formula	space group	system	functional	result
Ta2Ga3Al3	P-4m2	-	the Boltzmann equation for a metal (on r2SCAN's electron-phonon coupling, with PBEsol's spin-orbit correction)	electron MFP at 300 K (r²SCAN, incl. SOC correction if any) 24.1 nm; intrinsic (phonon-limited) resistivity ρ at 300 K 37.09 μΩ·cm; line resistivity at 8 nm linewidth and 300 K (square cross-section, r2SCAN with any spin-orbit coupling correction) 134.4 μΩ·cm; Drude relaxation time at 300 K (r2SCAN, with any spin-orbit correction) 48.4 fs; r2SCAN electrical resistivity anisotropy ratio (max/min, including any SOC correction) 1.55; lowest principal value of ρ$_{e}$-ph at 300 K from r2SCAN with any correction for spin-orbit interaction 32.71 μΩ·cm
TiTaN2	P4/mmm	(210) surface	r²SCAN	vacuum work function 3.05 eV
Y$_{2}$CTe	R$\bar{3}$m, rhombohedral	temperature: 300	HSE06	relative contribution of four-phonon processes to the scattering of heat-carrying modes at 300 K, from the Boltzmann transport equation with HSE06 7.2 %; Λ at κ$_{cum}$/κ$_{L}$ = 0.5 (HSE06 phonon BTE, 300 K) 15.5 nm
sodium orthostannate	P$\bar{1}$, triclinic	-	r²SCAN	crystallographic density D$_{x}$ 3.42 g cm⁻³; E$_{hull}$ (compound itself excluded from the hull) 26 meV/atom; E$_{coh}$ 3.81 eV/atom
Ba$_{2}$CoSi$_{2}$O$_{7}$	P$\bar{4}$2$_{1}$m, tetragonal	-	HSE06	highest zone-centre vibrational wavenumber from HSE06, excluding the LO shift 988 cm^-1; maximum IR mode intensity calculated with HSE06 1629 km/mol per formula unit; HSE06 total integrated infrared absorption intensity per unit volume 40.79 km/mol per Å³; HSE06 IR intensity ratio I$_{max}$/ΣI 22 %
In$_{2}$MoO$_{6}$	P4$_{2}$/mnm, tetragonal	-	Boltzmann equation in r2SCAN	fractional contribution of intermode tunnelling to κ$_{ph}$ at T = 300 K from the phonon Boltzmann equation in r2SCAN 7.56 %; lattice thermal conductivity anisotropy ratio κ$_{max}$/κ$_{min}$ at 300 K (BTE, r2SCAN) 1.06; r2SCAN BTE phonon thermal conductivity κ$_{ph}$ in the direction of poorest heat conduction at 300 K 7.61 W m⁻¹ K⁻¹; ⟨Γ/ω⟩ (phonon BTE, r2SCAN, 300 K) 3.38 %; average lattice thermal conductivity at 300 K from the Boltzmann transport equation with r2SCAN 7.90 W m⁻¹ K⁻¹
MgTiN2	P2/c	-	r²SCAN	average volume per atom 9.8 A^3/atom
Ca$_{4}$Ni$_{4}$Ge$_{3}$	Cmcm, orthorhombic	-	r²SCAN	formation energy from the elements -0.54 eV/atom
Cd$_{3}$SeS$_{2}$	Cmc2$_{1}$, orthorhombic	temperature: 600, bands: hse06, carriers: electrons, doping: 19	phonons at Γ and the response to a field (r2SCAN+rVV10)	zero-frequency dielectric constant ε(0) given to AMSET 9.1; effective polar phonon energy 32 meV
CaCe$_{4}$Nb$_{2}$O$_{12}$	C2/m, monoclinic	temperature: 300, mass of: Ca, mass: 140.0	Boltzmann equation in PET-OMat, on a structure that the potential relaxed and DFT didn't, with Ca's mass set to 140	average κ$_{L}$ at 300 K (MLIP, BTE, one element's mass modified) 3.11 W m⁻¹ K⁻¹; κ$_{L}$ along the highest-κ$_{L}$ direction with one element's mass modified (BTE, MLIP, 300 K) 3.50 W m⁻¹ K⁻¹; lattice thermal conductivity along the least conductive direction at 300 K (BTE, machine-learned potential, atomic mass of one element changed) 2.78 W m⁻¹ K⁻¹; ratio of maximum to minimum directional lattice thermal conductivity at 300 K from the Boltzmann transport equation with a machine learning potential and a modified atomic mass for one element 1.26; mean lattice thermal conductivity κ$_{l}$ at 300 K from Boltzmann transport using an ML potential, with all elements monoisotopic and one assigned a different mass 3.12 W m⁻¹ K⁻¹; mean relative phonon linewidth at 300 K (BTE, machine-learning potential, one element's mass changed) 2.76 %
MnRu$_{3}$	P6$_{3}$/mmc, hexagonal	j: 1.2, double counting: fixed, bands: r2scan, kelvin: 600	r2SCAN+DMFT at 600 K with J = 1.2 eV and a fixed double counting	relative change in ρ at one-tenth of the assumed scattering rate 20 %; DMFT power factor in the paramagnetic state at 600 K 0.0 μW/(cm K²); paramagnetic DMFT electronic thermal conductivity at 600 K 28.4 W m⁻¹ K⁻¹
LaMo$_{2}$O$_{6}$	P2$_{1}$, monoclinic	-	r2SCAN+U with independent particles and r2SCAN+U's gap, at long wavelengths	zero-frequency birefringence at the independent-particle level 0.322; index of refraction n(λ → ∞) at the independent-particle level 2.34